Na5 Pb1 Sb1 [R3m]; r2SCAN; DOS at EF: 0.358 per eV per atom